Computed values

Compound & System & Functional & Remark & Hf 4f7/2 chemical shift referenced to the substrate's own Hf 4f7/2 line [eV] \\
\hline
hydroxylated monoclinic HfO2(001), with 7.6 bridging OH per nm² & surface Hf atom (bonded to 5 O, and to F of the adsorbate; 1.3 Å below the adsorbate-free surface's top heavy atom) beside reacted NF3 (split into NO (with O from the slab, on O) and 3 × F (on Hf)), coverage 0.95 per nm² & HSE06 ΔSCF on r²SCAN+rVV10 geometries & its lab check passed, but had no case like this; other products may be lower; less sure for a transition metal in a compound & 0.03 \\